{"compound": "interstitial Y atom in organosilicate glass (SiCOH) with one methyl per three Si atoms", "system": "EF halfway between the valence and conduction band edges", "method": "DFT-r2SCAN", "remark": "not checked against measurements; the glass is a bond-switching model; a higher charge may be more stable", "most stable charge state [e]": 1}
{"compound": "amorphous phase of Al₃O₃N", "system": "reaction Al-O + NH3 → Al-NH2 + H-O of one molecule with one Al-O bond, at one 1.98 Å bond picked as typical, with the attacked Al bonded to 3 O and 2 N, and the leaving O to 3 Al at angles of 88° and 123° to the bond, with the molecule beside it, before it reacts", "method": "r2SCAN+rVV10", "remark": "a learned potential made the glass; other bonds change too", "net charge on the attacked Al by Bader partitioning [e]": 2.46, "partial charge (Bader) on the leaving O [e]": -1.64, "partial charge (Bader) on the molecule's N [e]": -1.63, "Bader charge q(H) of the transferred atom [e]": 0.56}
{"compound": "α-cristobalite SiO₂(101) with a single-silanol density of 4.9 nm⁻²", "system": "band of the torsion of OH bonded to Si (the lower in wavenumber of 2 such; one mode per cell) at the reacting site after the step O-H* + SiMe3(NEt2) → O-SiMe2(NEt2)* + CH4, in-plane cell area of 1.6 nm²", "method": "DFT-PBEsol", "remark": "not checked against measurements; the product may have lower forms; less sure, as it couples to atoms that were held", "IR intensity per cell with the field normal to the surface [km/mol]": 9.4}
{"compound": "gaseous SiMe3(NHSiMe3)", "system": "name: hexamethyldisilazane (HMDS)", "method": "G0W0@ωB97X-D3(BJ)//ωB97X-D3(BJ)", "EB of occupied level 1 (numbered from the HOMO, degenerate levels grouped) [eV]": 9.1, "EB of occupied level 2 (numbered from the HOMO, degenerate levels grouped) [eV]": 10.8, "EB of occupied level 3 (numbered from the HOMO, degenerate levels grouped) [eV]": 11.5, "EB of occupied level 4 (numbered from the HOMO, degenerate levels grouped) [eV]": 11.9, "EB of occupied level 5 (numbered from the HOMO, degenerate levels grouped) [eV]": 13.5, "EB of occupied level 6 (numbered from the HOMO, degenerate levels grouped) [eV]": 13.8}
{"compound": "a shorted capacitor of wurtzite Al0.67Sc0.33N (0001) between Mo(110) electrodes", "system": "8 cation planes thick, ordered alloy with zigzag chains of the rarer cation, bcc Mo strained to fit the film, abrupt single-domain model, with 1/3 N removed for each outermost cation at its top interface, polarized toward the top interface, planes counted from the interface that the polarization points away from", "method": "r2SCAN+rVV10", "remark": "not checked against measurements", "average Bader charge of the cations in cation plane 1 [e]": 2.18, "average Bader charge of the cations in cation plane 2 [e]": 2.23, "average Bader charge of the cations in cation plane 3 [e]": 2.22, "average Bader charge of the cations in cation plane 4 [e]": 2.22, "average Bader charge of the cations in cation plane 5 [e]": 2.22, "average Bader charge of the cations in cation plane 6 [e]": 2.22}
{"compound": "reaction Si2Cl6* → 2 SiCl3* on Ni-terminated δ-Ni2Si(100) (axes b < a < c) precovered with 3.8 Cl per nm²", "system": "in-plane cell area 1.05 nm²", "method": "harmonic transition-state theory on rev-vdW-DF2", "remark": "this method missed its lab check on clean surfaces' barriers; the barrier may be too high, as the path starts above the reactants' lowest state; the surface itself rearranges; the layer rearranges into a higher form than its reference, and a lower one may exist; any barrier to entering the layer is left out; only an estimate, as no saddle converged; may be too fast, as any rise to the separated fragments isn't counted", "log10 of the reactive sticking probability at 300 °C, assuming no blocking by the layer": -0.3}
{"compound": "Si2N2O", "space_group": "Cmc21", "system": "vanadium (V, which isn't a vacancy) on Si's site, charge -1, spin 1, about C1 symmetry, nucleus: Si with 1 O at 1.63 Å and 3 N at 1.68 to 1.74 Å, 3.06 Å from the atom with the most spin", "method": "DFT-HSE06", "remark": "the isotropic part lacks core polarization", "weakest principal silicon-29 hyperfine coupling [MHz]": -12.9, "²⁹Si A-tensor principal component of second-largest magnitude [MHz]": -13.0, "largest-magnitude principal value of the ²⁹Si hyperfine tensor [MHz]": -15.9}
{"compound": "gallium zinc oxide (amorphous, 1 Ga per 2 Zn)", "system": "O atom (bonded to 1 Ga and 2 Zn; 3.13 Å from the defect) at an O vacancy holding two H (charge 0; as two H on metals; the missing O was bonded to 1 Ga and 3 Zn; nearest metals Ga at 1.7 Å, Zn at 2.2 Å, Zn at 2.4 Å, Zn at 2.5 Å and Zn at 3.3 Å)", "method": "LAK on r2SCAN geometries", "remark": "such values missed their lab check; a learned potential made the glass; includes a lasting rearrangement of the glass", "¹⁷O QCC (C_Q) [MHz]": 4.36}
{"compound": "cristobalite-like germanium(IV) selenide", "space_group": "I-42d", "system": "interstitial W (Wᵢ)", "method": "r2SCAN+rVV10 with HSE06 band edges", "remark": "a lower state may be missing; spin-orbit coupling matters here, and is left out; less sure for a partly filled d or f shell", "(2+/+) CTL above the VBM [eV]": 0.95, "(2+/+) CTL below the CBM [eV]": 1.43, "(+/0) CTL above the VBM [eV]": 1.24, "(+/0) CTL below the CBM [eV]": 1.14, "(2-/3-) CTL above the VBM [eV]": 1.95, "(2-/3-) CTL below the CBM [eV]": 0.42}
{"compound": "dissociation of adsorbed COH into adsorbed CO and H on the Al/Ru-terminated RuAl(110) surface", "method": "optB88-vdW//rev-vdW-DF2", "remark": "the same calculation in rev-vdW-DF2 missed its lab check", "activation energy from the adsorbed reactant [eV]": 0.89}
{"compound": "gaseous BH2(SiMe3)", "system": "name: (trimethylsilyl)borane", "method": "binary-encounter-Bethe (BEB) theory on G0W0 levels//ωB97X-D3(BJ)", "remark": "not checked against measurements", "total EI cross section (100 eV) [Å²]": 15.4, "total EI cross section (200 eV) [Å²]": 11.8, "total EI cross section (500 eV) [Å²]": 6.72, "total EI cross section (1000 eV) [Å²]": 4.02}
{"compound": "α-gallium mononitride", "system": "interstitial Ta (Taᵢ), net spin moment: 1 μB for charge +2, 0 μB for charge +1, metastable defect configuration for charge +1", "method": "DFT-r2SCAN", "remark": "the same atoms are lower as another defect; one charge would lose its carrier to a band; from an extrapolated curve; such values missed their lab check", "Franck–Condon shift dFC in charge state +1, from the geometry of charge state +2 [eV]": 0.69}
{"compound": "Al-for-Hf substitution in amorphous HfO₂ and amorphous SiO₂ sandwiched between TiN(001) electrodes with 1.7 extra O per nm²", "system": "9.3 Å from the electrode's outer plane at interface 1 (with the amorphous HfO2) and 2.9 Å from the boundary between the oxides, in the amorphous HfO2, at a site bonded to 7 O, 8.6×10¹³ per cm²", "method": "DFT-r2SCAN", "remark": "one site in one model; the charge is unsure", "charge state adopted at the electrode's Fermi energy [e]": -1}
{"compound": "Cu(iPr-amd) adsorbed on Al-terminated θ-CuAl2(001) precovered with 5.5 C2H5 per nm²", "system": "1.83 nm² cell, iPr-amd: N,N'-diisopropylacetamidinate", "method": "rev-vdW-DF2", "remark": "the surface itself rearranges; the layer rearranges into a higher form than its reference, and a lower one may exist; an adsorbed state may be short-lived", "net Bader charge of the adsorbate [e]": -1.00, "Δφ on adsorption [eV]": -0.54, "highest unscaled harmonic adsorbate frequency ω_max [1/cm]": 3140}
{"compound": "pristine Au(111)", "system": "ordered monolayer of the alcohol C10H5F17O (R-OH → RO* + ½ H2, R = 1H,1H,2H,2H-perfluorodecyl), molecules packed at 3.43 per nm², 1 to a cell", "method": "BEEF-vdW on rev-vdW-DF2 geometries", "remark": "this kind of calculation missed its lab check; such changes were mostly too negative; without the herringbone reconstruction", "work function change upon coating [eV]": 1.17}
{"compound": "solid Ni(C12H28NP2SeTe)2 (C12H28NP2SeTe has SMILES CC(C)P(=[Se])(N=P([Te-])(C(C)C)C(C)C)C(C)C)", "system": "molecular crystal, space group P-1, 1 formula unit per primitive cell", "method": "r2SCAN+rVV10//rev-vdW-DF2", "remark": "the same calculation in rev-vdW-DF2 missed its lab check on differences between like compounds; melting and decomposition are ignored; a very soft mode may overstate the entropy and pressure", "log10 vapour pressure (Pa) at 300 °C": 0.3, "log10 vapour pressure (Pa) at 350 °C": 1.8}